DFT results

* AlInSb2 (I-42d), biaxially strained by +2% in the (001) plane: GGA-PBEsol volume per atom 32 Å3/atom
* NbBGe2 (R3m): GGA-PBEsol volume per atom 15 Å3/atom
* Sn4S7Se (R3m), -2.4% biaxial strain in the (10-10) plane, other dimensions held: HSE06@PBE calculated direct band gap 1.445 eV
* TiHf3Se8, two-dimensional (2D) nanosheet: rev-vdW-DF2 VBM depth below vacuum 5.6 eV
* NiCo6Fe2Si3 (I4/mmm): GGA-PBEsol cell parameter a 3.921 Å, length of lattice vector c 16.45 Å, density ρ 7.985 g/cm³, mean distance to the closest neighbouring atom 2.377 Å, shortest Co–neighbor distance in the first coordination shell 2.361 Å, maximum first-shell bond length around cobalt 2.773 Å
* zinc-blende SiGe (F-43m), +2.4% biaxial strain in the (110) plane, other dimensions held: GW (G₀W₀@PBE) calculated direct band gap 1.469 eV
* SnPt3Se8, sheet: HSE EA 4.4 eV
* Zn6SeS2Te3 (P31m), biaxially strained by +1.6% in the (0001) plane: HSE06@PBE calculated E_gap 1.2 eV